Computed values

We ran r2SCAN + spin-orbit coupling on electrons in Tb2O2S (P-3m1) and found that its thermoelectric power (TEP) at 600 K with doping of 1e+18 per cubic centimetre is -589 μV/K, its thermoelectric power (TEP) at 600 K with doping of 1e+19 per cubic centimetre is -392 μV/K, its thermoelectric power (TEP) at 600 K with doping of 1e+20 per cubic centimetre is -203 μV/K and its thermoelectric power (TEP) at 600 K with doping of 1e+21 per cubic centimetre is -72 μV/K.